Crystal; Case; Functional; Remark; Segregation energy relative to the slab center (negative = favorable) [eV per Ti]
a free-standing (101) film of 6 cation layers cut from tetragonal (P42/nmc) Hf0.5Zr0.5O2; indexed on a 3.6 × 3.6 × 5.2 Å cell, Hf and Zr in alternate planes, with 2 H2O taken up on each face, doped with 1 Ti for Hf per 45 Å² cell, dopants in the outermost cation layer at the face with the higher vacuum level before doping; r2SCAN+rVV10; "this method missed its lab check; the doped film is only metastable with the dopants in the middle"; -0.232